First-principles data

| Compound | Space group | Case | Functional | Remark | Result | measured |
|---|---|---|---|---|---|---|
| Mg3Co2 | P4132, no. 213 | - | r²SCAN | - | formation energy 0.10 eV per atom | - |
| Cd3OsO6 | Ia-3, no. 206 | - | r²SCAN | - | density 7.81 g/cm³; cohesive energy 4.00 eV/atom; states at Fermi level 0.242 per eV per atom | - |
| HfZr2C | C2/m, no. 12 | NM calculation | r²SCAN | - | formation energy -0.46 eV per atom | - |
| Mn4Co8Si2AsP | P4/mmm, no. 123 | - | r²SCAN | - | density 7.99 g/cm³; energy above competing phases 42 meV/atom; cohesive energy 4.53 eV/atom; states at Fermi level 0.22 per eV per atom | - |
| fcc gold | - | (211) surface | r²SCAN | - | surface energy 0.99 J/m² | Au (fcc, Fm-3m): mean surface energy = 1.4 J/m² (solid surface tension) |
| Zn3GeO5 | P21 | no spin | r²SCAN | - | volume 13.0 Å³ per atom | - |
| Mn2CrWO6 | P1 | - | r2SCAN+U | the magnetic order is undecided | largest atomic moment 4.11 μB; magnetisation 0.62 T; lead of parallel spins over the best other order -36 meV per magnetic atom | - |
| MnFe6In3GaTiO18 | P312, no. 149 | - | r2SCAN+U | - | bulk modulus 182 GPa | - |
| FeNb2O3 | P4/mmm, no. 123 | - | r²SCAN | - | density 6.78 g/cm³; energy above competing phases 220 meV/atom; cohesive energy 6.28 eV/atom; states at Fermi level 0.29 per eV per atom | - |
| Ti3SiO8 | C2/c | - | r2SCAN+U | - | formation energy -3.19 eV per atom | - |
| Pd2Te | P-62m, no. 189 | - | r²SCAN | - | formation energy -0.22 eV per atom | - |
| TaCO4 | P42/mnm | - | r2SCAN+rVV10 | - | net magnetic moment 0.00 μB per atom | - |